Simulation summary

We ran r²SCAN+rVV10 shifted to the HSE06 gap on Cs3AuI2 (No. 71) and found that its onset of direct absorption at 1 per μm is 3.95 eV, its theoretical onset above band gap is 0.14 eV, its onset of direct absorption at 10 per μm is 4.01 eV, its direct absorption at 589 nm is 0.00 per μm and its efficiency of an ideal solar cell 0.5 μm thick by direct absorption is 0.0 %.

When Ti3PtC (No. 63) is calculated with r²SCAN, the mean Bader charge (Ti) is 1.43 e, the mean Bader charge (Pt) is -2.17 e and the mean Bader charge (C) is -2.11 e.